DFT results

r²SCAN gives Sc4HfN4 (R-3m) a maximum ρλ over the transport axes of 55.7 ×10⁻¹⁶ Ω m².
r²SCAN gives V2In (I4/mmm) an intensity reflection coefficient at 450 nm of 55 %, an intensity reflection coefficient at 550 nm of 54 %, an intensity reflection coefficient at 633 nm of 54 % and an intensity reflection coefficient at 650 nm of 54 %.
r²SCAN predicts that VMoAs2 (Pmc21) has a V 3d PDOS at E_F (states/eV/V atom) of 0.57, a Mo 4d PDOS at E_F (states/eV/Mo atom) of 0.68, an As 4s PDOS at E_F (states/eV/As atom) of 0.008 and an As 4p PDOS at E_F (states/eV/As atom) of 0.078.
r²SCAN gives La4IrCu (P21/m) an imaginary dielectric function ε_2 (interband only) at 0.5 eV of 89, an imaginary dielectric function ε_2 (interband only) at 0.75 eV of 56, an imaginary dielectric function ε_2 (interband only) at 1 eV of 43, an imaginary dielectric function ε_2 (interband only) at 1.25 eV of 36, an imaginary dielectric function ε_2 (interband only) at 1.5 eV of 27 and an imaginary dielectric function ε_2 (interband only) at 2 eV of 15.
r²SCAN gives the 193Ir Mössbauer spectrum of CoIrGaAl (F-43m) an Ir Mössbauer shift δ (w.r.t. Ir metal) of 0.11 mm/s.
r²SCAN+U predicts that Na3Cu(NO3)(P2O7)·3H2O (P21/m) has a MFA critical temperature T_c of 12 K, a T_CW of -12 K, a magnon bandwidth W of 6.2 meV and a maximum spin-wave velocity of 3.9 km s⁻¹.
r²SCAN predicts that Hf3Ti3In2 (Immm) has a ΔE_f of -0.13 eV/atom.
r²SCAN gives Pt2AuIn2 (P4/mbm) an ε′(633 nm) of -6.8 and an optical dielectric constant (imaginary part, 633 nm) of 14.
r²SCAN gives Tb6Co2Ga (Immm) a 5d orbital population per Tb atom (occupied states) of 2.1, a centre of gravity of the occupied Tb 5d states with respect to the Fermi energy of -1.51 eV, a 3d orbital population per Co atom (occupied states) of 7.9, a centre of gravity of the occupied Co 3d states with respect to the Fermi energy of -1.68 eV, a 4s orbital population per Ga atom (occupied states) of 1.2 and a centre of gravity of the occupied Ga 4s states with respect to the Fermi energy of -6.18 eV.
r²SCAN+rVV10 shifted to the HSE06 gap predicts that Hg2PBrCl (C2/m) has a long-wavelength index of refraction of 2.57, a clamped-ion dielectric permittivity ε(∞) of 6.59, an index of refraction at 589 nm of 2.78, a static electronic birefringence of 0.090, a birefringence Δn at 589 nm of 0.131 and a direct optical absorption onset E_onset at 1 μm⁻¹ of 2.94 eV.
r²SCAN gives Sc3Ga4Ge2 (P-62m) a N(E_F) of 0.39 per eV per atom.
r²SCAN shifted to the HSE06 gap predicts that ZnAl2Se2S2 (Pm) has a RI at 589 nm (along b) of 2.33, a n(589 nm) at 24° from c of 2.37 and a refractive index for 589 nm light polarised at an angle of 23° to the a-axis of 2.38.